Calculated properties

Calculations on tetragonal Ca₃HfO₇Ti (I4mm) with PBEsol yield an electron effective mass of 0.65 mₑ.

With N12, we obtain for cubic Cs₂I₆Se (Fm3̄m) an electron effective mass of 0.29 mₑ.

With MVS, we obtain for hexagonal FHOSr (P6₃mc) (under +1.5% shear between [11̄00] and [112̄0]) an electron effective mass of 0.52 mₑ.

With HLE16, we obtain for orthorhombic AgH₄K₃ (Imm2) an electron effective mass of 0.90 mₑ.

With r2SCAN+rVV10, we obtain for CAl4Cl6O (R3m) an electron effective mass of 1.52 mₑ.

With rVV10, we obtain for monoclinic tetraphosphorus nonasulfide (P2₁/c) (remark: doubtful: the k-points may have missed a band edge, or a crossing of bands) an electron effective mass of 1.58 mₑ.

With PBEsol, we obtain for monoclinic Cs₂Hg₂Se₃ (C2/m) (remark: doubtful: the gap is so narrow that the bands may be inverted) an electron effective mass of 0.13 mₑ.

With r²SCAN, we obtain for Mg2Pb3Se3S2 (Imm2) (-1.5% uniaxial strain along [100]) an electron effective mass of 0.30 mₑ.

With LDA (VWN), we obtain for orthorhombic gallium orthoniobate (Cmmm) an electron effective mass of 0.59 mₑ.

Calculations on triclinic C₁₀H₁₂P₂O₄ (P1̄) with PBEsol+D3(BJ) yield an electron effective mass of 1.78 mₑ.

With PBEsol, we obtain for rhombohedral perovskite AlBiO₃ (uniaxial strain ε = -1.2% along [112̄0]) an electron effective mass of 0.38 mₑ.

With r²SCAN, we obtain for rhombohedral Al₇P₅Sb₂ (R3m) an electron effective mass of 0.34 mₑ.

With HSE06, we obtain for tetragonal As₂B₅PSb₂ (I4̄m2) an electron effective mass of 0.38 mₑ.

Calculations on B3 beryllium sulphide (+0.75% biaxial strain parallel to (111)) with WC yield an electron effective mass of 0.36 mₑ.

With HSE06, we obtain for cubic Cu₂H₄RbTl (F4̄3m) an electron effective mass of 0.40 mₑ.

Calculations on monoclinic As₂CsO₈Ta (C2/m) ((010) biaxial strain, ε∥ = +1%, ε⊥ = 0) with PBEsol yield an electron effective mass of 0.97 mₑ.

Calculations on vacancy-ordered double perovskite Br₆Rb₂Se with r²SCAN yield an electron effective mass of 0.39 mₑ.

Calculations on trigonal Ag₂C₂O₆Zn (P3̄) with LDA yield an electron effective mass of 0.64 mₑ.

Calculations on rhombohedral AlInTe₃ (R3m) with TASK yield an electron effective mass of 0.40 mₑ.

Calculations on triclinic C₁₀H₁₄O₄Pt (P1̄) (at a pressure of 2 GPa) with rVV10 (remark: doubtful: two programs disagree under rVV10) yield an electron effective mass of 2.51 mₑ.

With PBEsol, we obtain for cubic cesium nickel trifluoride (Pm3̄m) (remark: not the ground state; doubtful) an electron effective mass of 1.61 mₑ.

With HSE12, we obtain for tetragonal AgMgP (P4/nmm) an electron effective mass of 0.05 mₑ.

Calculations on tetragonal Nb₂Rh₂SbTl (I4̄2d) with MS0 yield an electron effective mass of 0.35 mₑ.

With rev-vdW-DF2, we obtain for tetragonal bismuthyl bromide (P4/nmm) (-4.5% biaxial strain parallel to (001)) an electron effective mass of 0.35 mₑ.